| compound | space group | method | highest magnetic moment on any atom [μB] | saturation magnetic polarisation Js [T] | abs(P(EF)) [%] | min(E_non-FM) − EFM [meV per magnetic atom] |
|---|---|---|---|---|---|---|
| Co9Ge | Cmmm | r²SCAN | 1.97 | 1.66 | 50 | 91 |